Computed values

Q: What does DFT-r2SCAN give for tetragonal Be<sub>3</sub>Ru(112) surface (space group I4/mmm)?
A: The work function Φ is 4.92 eV.

Q: What does G0W0@r2SCAN (with r2SCAN's spin-orbit coupling added) give for rhombohedral Mg<sub>2</sub>SeTe (space group R3m)?
A: The computed minimum direct band gap (G0W0+SOC) is 3.28 eV and the smallest vertical gap minus band gap by single-shot GW including spin-orbit effects is 0.00 eV.

Task: estimate the the study of doping limits (r2SCAN, against HSE06's band edges) result for rhombohedral Bi<sub>2</sub>MgO<sub>6</sub>Sn (space group R3).
Answer: CBM energy minus n-type Fermi-level pinning energy 1.84 eV and p-type Fermi-level pinning energy above the valence-band maximum 1.37 eV

Q: What does r2SCAN, calibrated give for Fe14AlGe (space group Cmmm) (element: Fe)?
A: The δ<sub>IS</sub>(⁵⁷Fe) is 0.09 mm/s.

Q: What does r2SCAN+rVV10 give for triclinic B<sub>2</sub>MgO<sub>8</sub>Sn<sub>2</sub> (space group P-1)?
A: The density is 4.96 g cm⁻³, the energy above the lowest-energy combination of other phases is 254 meV per atom and the E<sub>coh</sub> is 5.54 eV/atom.

Q: What does DFT-r2SCAN give for orthorhombic Au<sub>3</sub>GeLa<sub>2</sub>(111) surface (space group Fmmm)?
A: The hydrogen adsorption energy calculated with the r²SCAN functional is -0.346 eV, the r2SCAN-calculated adsorption energy E<sub>ads</sub> for CO is -0.87 eV and the r2SCAN adsorption energy of H relative to that of CO is 0.52 eV.

Q: What does HSE06+D3 give for tetragonal CaGeN<sub>2</sub> (space group I-42d)?
A: The E<sub>f</sub> is -0.83 eV/atom.

Task: estimate the DFT-r2SCAN result for Rh6SnSb (space group Fm-3m).
Answer: E<sub>f</sub> -0.25 eV/atom

Task: estimate the DFT-r2SCAN result for tetragonal Sb<sub>4</sub>Zr<sub>5</sub> (space group I4/m).
Answer: E<sub>f</sub> -0.66 eV/atom

Q: What does HSEsol give for orthorhombic AsMgPSn (space group I2<sub>1</sub>2<sub>1</sub>2<sub>1</sub>)?
A: The computed minimum vertical gap between the valence and conduction bands is 1.71 eV, the computed energy gap including spin-orbit interaction is 1.66 eV, the density is 4.02 g cm⁻³ and the energy above the lowest-energy combination of other phases is 10 meV per atom.

Q: What does DFT-r2SCAN give for the (100) surface of SmAlGe2O7 (space group P21/c)?
A: The surface energy per unit area is 1.09 J/m^2.

Task: estimate the DFT-r2SCAN result for triclinic GeSi<sub>7</sub>Ti<sub>4</sub>(223) surface (space group P-1).
Answer: surface energy per unit area 1.57 J/m^2

Q: What does r2SCANh give for tetragonal Mg<sub>15</sub>PbS<sub>32</sub>Zn<sub>16</sub> (space group I-4m2)?
A: The computed energy gap including spin-orbit interaction is 2.62 eV, the density is 3.21 g cm⁻³ and the energy above the lowest-energy combination of other phases is 49 meV per atom.

Q: What does DFT-r2SCAN give for the (001) surface of orthorhombic Ba2SiO4 (space group Pnma)?
A: The ionisation energy is 3.93 eV.

Task: estimate the r2SCAN+rVV10 result for orthorhombic BaP<sub>2</sub>SrZn(100) surface (space group Cmc2<sub>1</sub>) (atoms: as cut).
Answer: semilocal ionization energy 3.75 eV and semilocal EA 2.84 eV

Task: estimate the DFT-r2SCAN result for L12 Al<sub>3</sub>Ho(111) surface.
Answer: adsorption energy of the undissociated H<sub>2</sub>O molecule with the r²SCAN meta-GGA -0.79 eV

Q: What does DFT-HSE06 give for cubic Bi<sub>4</sub>La<sub>3</sub>Pd<sub>8</sub> (space group Fm-3m)?
A: The computed VBM–CBM gap is 0.00 eV.

Q: What does DFT-r2SCAN give for cubic O<sub>32</sub>SiSn<sub>3</sub>Sr<sub>24</sub> (space group Pm-3m)?
A: The electronic contribution to the dielectric constant from r2SCAN is 3.35.

Task: estimate the DFT-r2SCAN result for orthorhombic Ho<sub>2</sub>LaSi<sub>4</sub>(112) surface (space group Immm).
Answer: work function Φ 3.71 eV

Task: estimate the r2SCAN+rVV10 result for Y5SbTe4 (space group I4/m).
Answer: magnetic moment per atom 0.00 μB/atom

Task: estimate the DFT-r2SCAN result for hexagonal Hf<sub>2</sub>Sb<sub>3</sub>Sc<sub>3</sub>(11-22) surface (space group P6<sub>3</sub>/mcm).
Answer: surface energy per unit area 1.27 J/m^2

Q: What does DFT-r2SCAN give for Pd2Te (space group Pnma)?
A: The E<sub>f</sub> is -0.24 eV/atom.

Q: What does r2SCAN+rVV10 give for monoclinic AgGe<sub>3</sub>Te<sub>4</sub> (space group Pm)?
A: The E<sub>f</sub> is -0.04 eV/atom.

Q: What does the study of adsorption in HSE06 (starting from r2SCAN+rVV10's structures) give for trigonal AgSn<sub>2</sub>Te<sub>3</sub>(01-12) surface (space group P-3m1) (slab: large)?
A: The CO adsorption energy (HSE06) is 0.00 eV.